Computed values

## RhSi [Pnma], randomly placed Si vacancies, 6.0 per 100 lattice sites, or 12% of the Si sites
GGA-PBEsol results
remark: a cell changed shape, which a film might not allow
root-mean-square displacement of the atoms from their lattice sites: 0.12 Å
largest principal strain against the perfect crystal at equal volume (in any cell, uncertain by up to 2 points): 4.0 %

## Mo [Im-3m], randomly placed interstitial B atoms, 6.0 per 100 lattice sites
GGA-PBEsol results
root-mean-square displacement of the atoms from their lattice sites: 0.17 Å
largest principal strain against the perfect crystal at equal volume (in any cell, uncertain by up to 2 points): 0.5 %
mean number of Mo neighbors of an interstitial: 6